Task: estimate the r2SCAN result for P_S in cubic ZnS (spin state with total moment 0 μB for defect charge +1 and 1 μB for defect charge 0) (remark: the spin is unsure; one charge would lose its carrier to a band; from an extrapolated curve; such values missed their lab check).
Answer: structural relaxation energy of the q = +1 state from the atomic positions of the q = 0 state 0.27 eV